Within DFT-r2SCAN, the (001) surface of ZrNb2Mo2 (Cmcm) (9.3 Å film) is found to have a work function Φ of 4.49 eV. Within DFT-r2SCAN, the Ta2Nb5(0001) surface (#166) (13.3 Å film) is found to have a work function Φ of 3.86 eV.